formula & symmetry & system & measured & method & calculated Eg [eV] \\
\hline
cubic Si3N4 & Fd-3m, No. 227 & using the Ge3N4 cell parameters & unstrained Si3N4 (amorphous): band gap 5.0 eV (approximate value) & HSE06@PBE & 3.81 \\